| Formula | Symmetry | Theory | Density [g/cm³] | Energy above competing phases [meV/atom] | Cohesive energy [eV/atom] |
|---|---|---|---|---|---|
| potassium hexatitanate | C2/m | r²SCAN+rVV10 | 3.36 | 43 | 6.46 |